BaSrSi (Pnma), (100) surface, 8.4 Å film
functional: r²SCAN+SOC
ionization energy: 1.9 eV

W2Mo3S9Se (Cm), sheet, 2 layers
functional: DFT (LDA)
remark: doubtful
ionization energy: 5.4 eV

(10-10) hexagonal cesium bromide surface (P63/mmc), d_slab = 12.9 Å
functional: DFT-PBEsol
ionization energy: 4.8 eV
observed: CsBr (Pm-3m): ionisation energy = 7.29 eV (photoelectric threshold)

(010) double perovskite MgLa2PtO6 surface, d_slab = 8.5 Å
functional: DFT-HSE06
ionization energy: 6.0 eV

monoclinic Sb4SSeTe4 (Cm), sheet, 2L
functional: r²SCAN+D3(BJ)
remark: doubtful
ionization energy: 4.5 eV

chalcopyrite AgGaS2 (I-42d), (110) surface, 4.0 Å film
functional: DFT-r2SCAN
ionization energy: 6.5 eV

FrNa2SbS4 (I-42m), (100) surface, 11.0 Å film
functional: HISS
ionization energy: 6.9 eV

(110) tetragonal zirconium titanate surface (I41md), d_slab = 7.1 Å
functional: DFT (LDA)
ionization energy: 7.7 eV

GdNbO4 (C2/c), (110) surface, 4.8 Å film
functional: DFT-r2SCAN
ionization energy: 6.1 eV

(100) tetragonal Rb2NiCl5 surface (I4mm), d_slab = 10.5 Å
functional: DFT-PBEsol
ionization energy: 6.2 eV

(110) cubic Cs3IrH6 surface (Fm-3m), d_slab = 6.3 Å
functional: r²SCAN+D3(BJ)+SOC
ionization energy: 2.5 eV

InGa4PAs4 (Imm2), (010) surface, 8.1 Å film
functional: mTASK
ionization energy: 5.1 eV

(0001) hexagonal CmCl3 surface (P63/m), d_slab = 8.2 Å
functional: DFT-HSE06
ionization energy: 7.8 eV

(010) monoclinic LaSeO3F surface (P21/m), d_slab = 11.1 Å
functional: DFT-r2SCAN
remark: doubtful: the cells may differ in a second way, such as a distortion that only some of them made, so their differences needn't come from the stated change
ionization energy: 6.6 eV

Fr4RbBr5 (Immm), (010) surface, 10.9 Å film
functional: DFT-PBEsol
ionization energy: 5.6 eV

MoReS4, sheet
functional: TASK
ionization energy: 4.9 eV